DFT results

| Crystal | Space group | Method | Result |
|---|---|---|---|
| C14H8F16I2N2 | P-1 | r2SCAN+rVV10 | nearest neighbours (C–H) 1.09 Å; nearest neighbours (C–N) 1.15 Å; nearest neighbours (C–F) 1.34 Å; nearest neighbours (C–I) 2.17 Å |
| Ti2Si | Pnma | DFT-r2SCAN | nearest neighbours (Ti–Si) 2.63 Å |
| In3Sn3U2 | Pmmm | DFT-r2SCAN | nearest neighbours (In–In) 3.23 Å; nearest neighbours (U–Sn) 3.24 Å; nearest neighbours (In–Sn) 3.27 Å |
| Bi2Cu3O8 | P2_1/c | DFT-r2SCAN | nearest neighbours (Cu–O) 1.82 Å; nearest neighbours (Bi–O) 2.19 Å |